DFT results

## hydroxylated h-La₂O₃(0001) slab carrying 10.0 OH groups per nm², band of the O-H stretch of OH bonded to three La (3 modes per cell) at the reacting site after the step O-H* + MoO2Cl2 → O-MoO2Cl* + HCl, 1.2 nm² surface cell
rev-vdW-DF2 results
remark: not checked against measurements; one of several forms of this termination; the product may have lower forms
I_IR per cell (E ⊥ surface): 21 km/mol

## Mo(110) with no preadsorbed species, band of the umbrella of CH3 bonded to N (2 modes per cell) at the reacting site before the step NMe2* → NMe* + CH3* (earlier: NMe2 is adsorbed alone), 1.1 nm² surface cell
r2SCAN+rVV10 results
remark: not checked against measurements
I_IR per cell (E ⊥ surface): 1.1 km/mol

## amorphous InGaZnO₄ with a surface OH density of 6.9 nm⁻², band of the Ga-O stretch of OH bonded to Ga and Mo (one mode per cell) at the reacting site before the step O-MoO2Cl* + H2O → O-MoO2(OH)* + HCl (earlier: MoO2Cl2 binds at O-H and loses Cl as HCl), 1.2 nm² surface cell
DFT (PBEsol) results
remark: not checked against measurements; one small patch, and a learned potential made the glass; rough, from few k-points
integrated IR absorption intensity per cell, summed over both in-plane polarisations: 100 km/mol

## (0001)-oriented α-Al₂O₃ with a hydroxylated surface (15.3 bridging OH sites/nm²), band of the O-H stretch of hydrogen-bonded OH bonded to two Al (2 modes per cell) at the reacting site before the step O-H* + RuCp2 → O-Ru(C5H5)* + CpH, 1.4 nm² surface cell
DFT (PBEsol) results
remark: not checked against measurements
I_IR per cell (E ⊥ surface): 0.4 km/mol

## bare GaN(10-10), band of the Si-N stretch of N bonded to three Ga and Si (mixed with the symmetric Ga-N stretch of N bonded to three Ga and Si; one mode per cell) at the reacting site after the step SiMe3(NMe2) → SiMe3* + NMe2*, 1.0 nm² cell
r2SCAN+rVV10 results
remark: not checked against measurements; the product may have lower forms
I_IR per cell (E ⊥ surface): 51 km/mol

## clean, 2×1-reconstructed (001) face of germanium, band of the Ge-H stretch of GeH bonded to three Ge (one mode per cell) at the reacting site after the step GeH4(g) → GeH3* + H* (at the two atoms of one dimer (bare Ge and bare Ge)), 2.6 nm² surface cell
r2SCAN+rVV10 results
remark: not checked against measurements; the product may have lower forms
I_IR per cell (E ⊥ surface): 19 km/mol

## Q³ α-cristobalite SiO₂(101) surface (4.9 SiOH nm⁻²), band of the Si-O stretch of OH bonded to Si (mixed with the bend of OH bonded to Si; motion of the slab's own bonds; 6 modes per cell) at the reacting site before the step La-O-H* + HfCl4 → La-O-HfCl3* + HCl (earlier: LaCp3 binds at O-H and loses Cp as CpH, then H2O replaces the grafted group's Cp with OH, releasing CpH (twice)), 1.6 nm² surface cell
DFT (PBEsol) results
remark: not checked against measurements; other bonds also changed, which the equation doesn't show; rough, from few k-points
integrated IR absorption intensity per cell, summed over both in-plane polarisations: 670 km/mol

## Rh(111) with no preadsorbed species, band of the in-plane vibration of H bonded to three Rh (the lower in wavenumber of 2 such; one mode per cell) at the reacting site before the step Cl* + H* → HCl (earlier: HCl dissociates at a bond to H), 1.0 nm² surface cell
DFT (PBEsol) results
remark: not checked against measurements
I_IR per cell (E ⊥ surface): 0.0 km/mol

## (0001)-oriented β-Si₃N₄ with 6.0 NH₂ and 6.0 NH surface species per nm², band of the symmetric N-H stretch of weakly hydrogen-bonded NH2 bonded to Hf and Si (one mode per cell) at the reacting site before the step N-H* + N-HfCl3* → (N)2HfCl2* + HCl (earlier: HfCl4 binds at N-H and loses Cl as HCl), 1.5 nm² surface cell
rev-vdW-DF2 results
remark: not checked against measurements
I_IR per cell (E ⊥ surface): 0.2 km/mol

## AlN(10-10), with one OH on each top Al and one H on each top N, band of the Al-O stretch of OH bonded to Al (mixed with the bend of OH bonded to Al; motion of the slab's own bonds; 4 modes per cell) at the reacting site before the step O-H* + HfCl4 → O-HfCl3* + HCl, 0.9 nm² cell
DFT (PBEsol) results
remark: not checked against measurements; rough, from few k-points
integrated IR absorption intensity per cell, summed over both in-plane polarisations: 240 km/mol

## W(110) with no preadsorbed species, band of the C-H stretch of CH bonded to two C and W (mixed with the C-H stretch of CH bonded to two C and two W; the 3rd highest in wavenumber of 3 such; one mode per cell) at the reacting site after the step aniline → NHPh* + H* (aniline dissociates at a bond to H), 1.1 nm² surface cell
DFT (PBEsol) results
remark: not checked against measurements; the product may have lower forms
I_IR per cell (E ⊥ surface): 0.1 km/mol

## otherwise clean Si(111)-2×2 with adatoms, band of the Si-Cl stretch of Cl bonded to Si (mixed with the motion of the slab's own bonds; one mode per cell) at the reacting site before the step Cl* + H* → HCl(g) (at an adatom and the nearest rest atom (Si-Cl and Ge-H)), 1.5 nm² cell
r2SCAN+rVV10 results
remark: not checked against measurements
I_IR per cell (E ⊥ surface): 84 km/mol

## Ru(0001) with no preadsorbed species, band of the rock of CH2 bonded to C and two Ru (mixed with the twist of CH2 bonded to C and two Ru; wag of CH2 bonded to C and two Ru; the 2nd highest in wavenumber of 3 such; one mode per cell) at the reacting site after the step Et* → CH2=CH2* + H* (earlier: Et is adsorbed alone), 1.0 nm² surface cell
r2SCAN+rVV10 results
remark: not checked against measurements; the product may have lower forms
I_IR per cell (E ⊥ surface): 0.0 km/mol

## bare wurtzite ZnO(10-10), band of the antisymmetric Zn-O stretch of O bonded to Mo and three Zn (mixed with the antisymmetric Mo-O stretch of O bonded to Mo and three Zn; the higher in wavenumber of 2 such; one mode per cell) at the reacting site after the step MoO2Cl2 → MoO2Cl* + Cl*, 1.3 nm² cell
DFT (PBEsol) results
remark: not checked against measurements; the product may have lower forms; less sure, as it couples to atoms that were held; rough, from few k-points
integrated IR absorption intensity per cell, summed over both in-plane polarisations: 460 km/mol

## bare Ir(111), band of the rock of CH3 bonded to C (the 3rd highest in wavenumber of 3 such; 4 modes per cell) at the reacting site before the step ZnEt* → Zn* + Et* (earlier: ZnEt2 dissociates at its bond to Et), 1.0 nm² cell
rev-vdW-DF2 results
remark: not checked against measurements
I_IR per cell (E ⊥ surface): 1.4 km/mol

## Al(111) with no preadsorbed species, band of the torsion of CH3 bonded to N (3 modes per cell) at the reacting site after the step Hf(NMe2)4 → Hf(NMe2)3* + NMe2*, 1.1 nm² surface cell
r2SCAN+rVV10 results
remark: not checked against measurements; the product may have lower forms
I_IR per cell (E ⊥ surface): 4.8 km/mol

## Cu(111) with no preadsorbed species, band of the skeletal bend at NH bonded to C and two Cu (mixed with the bend of NH bonded to C and two Cu; one mode per cell) at the reacting site after the step aniline → NHPh* + H* (aniline dissociates at a bond to H), 0.9 nm² surface cell
rev-vdW-DF2 results
remark: not checked against measurements; the product may have lower forms
I_IR per cell (E ⊥ surface): 1.4 km/mol

## 4H-SiC(0001), with one H on each top Si atom, band of the antisymmetric C-H stretch of CH3 bonded to N (the 2nd highest in wavenumber of 3 such; 3 modes per cell) at the reacting site after the step Si-H* + Hf(NMe2)4 → Si-Hf(NMe2)3* + HNMe2, 1.0 nm² cell
r2SCAN+rVV10 results
remark: not checked against measurements; the product may have lower forms
I_IR per cell (E ⊥ surface): 5.3 km/mol

## hydroxylated m-HfO₂(1̄11) with 2.3 terminal and 2.3 bridging OH groups per nm², band of the Mo-Cl stretch of Cl bonded to Mo (mixed with the Hf-O stretch of O bonded to Hf and Mo; one mode per cell) at the reacting site before the step O-MoO2Cl* + H2O → O-MoO2(OH)* + HCl (earlier: MoO2Cl2 binds at O-H and loses Cl as HCl), 1.3 nm² surface cell
r2SCAN+rVV10 results
remark: not checked against measurements
I_IR per cell (E ⊥ surface): 4.9 km/mol

## Pt(111) with no preadsorbed species, band of the Mo-Cl stretch of Cl bonded to Mo (one mode per cell) at the reacting site after the step MoO2Cl2 → MoO2Cl* + Cl*, 1.1 nm² surface cell
rev-vdW-DF2 results
remark: not checked against measurements; the product may have lower forms
I_IR per cell (E ⊥ surface): 18 km/mol